DFT-r2SCAN run on Ta2NiO5 (tantalum nickel oxide), isolated sheet finished: calculated band gap = 0.61 eV
r2SCAN+D4 run on Cd6S2Se3Te [P3m1, #156] finished: calculated band gap = 0.40 eV